1. Ge(100)-(2×1) with every dimer capped by one OH and one H, the OH groups aligned on one side of the row, Cl atom (in Cl3Zr; bonded to Zr; one of 3 alike) of reacted ZrCl4 (split into Cl3HOZr (with OH from the slab, on O) and Cl (on Ge)), coverage 0.78 per nm²: PBEsol ΔSCF on r2SCAN+rVV10 geometries (remark: its lab check passed, but had no case like this; other products may be lower) Cl 2p3/2 binding energy (referenced to the vacuum level of the adsorbate-free surface, calibrated to one measured line) 203.56 eV
2. (100)-oriented silicon with 10.2 × 10¹⁴ chlorine atoms/cm² added to its bare p(2×2) asymmetric-dimer surface, one impact of a neutral 25 eV Kr atom, incident along the normal, aimed at a point 0.1 Å from the highest Si atom, on a line that passes 1.85 Å from Cl 1.0 Å above the top and 0.10 Å from Si at the top, slab at 0 K: r2SCAN molecular dynamics (remark: not checked against measurements; one trajectory, not a mean) final kinetic energy of the scattered Kr atom 0.90 eV, retained energy fraction of reflected Kr 3.6 %, Kr reflection angle (from the surface normal) 38 degrees, θ_scat of reflected Kr (measured from the incident direction) 142 degrees, kinetic energy of the SiCl2 ejected from the front 0.95 eV, exit angle of the SiCl2 ejected from the front (from the normal) 11 degrees
3. non-crystalline SiOₓ of composition x = 1.75 (Si₄₀O₇₀ cell), reaction Si-Si + H2 → Si-H + H-Si of one molecule with one Si-Si bond, at one 2.35 Å bond picked as typical, with the attacked Si bonded to 3 O and 1 Si, and the leaving Si to 3 O and 1 Si at angles of 105°, 112° and 116° to the bond: transition-state theory on r2SCAN+rVV10 (remark: not checked against measurements; the glass is a bond-switching model; other bonds change too; no tunnelling or back reaction) log10 of the pre-exponential factor in s⁻¹ at 25 °C, including the zero-point contribution 9.4, common logarithm of the rate constant in s⁻¹ at T = 400 °C, given a molecule neighboring the bond -11.4, log10(r/s⁻¹) for the per-bond rate r at 400 °C and an equilibrium gas pressure of 1 bar -14.5, log10 of the pre-exponential factor in s⁻¹ at 400 °C, including the zero-point contribution 9.6, common logarithm of the rate constant in s⁻¹ at T = 900 °C, given a molecule neighboring the bond -2.5, log10(r/s⁻¹) for the per-bond rate r at 900 °C and an equilibrium gas pressure of 1 bar -5.7
4. the reaction BH3* → BH2* + H* on Ir(111) precovered with 7.8 Cl per nm², 1.03 nm² cell: optB88-vdW//rev-vdW-DF2 (remark: not checked against measurements; the layer rearranges into a higher form than its reference, and a lower one may exist; an adsorbed state may be short-lived; the search may have missed a lower arrangement of the layer) Δ_rE for separately adsorbed species 0.11 eV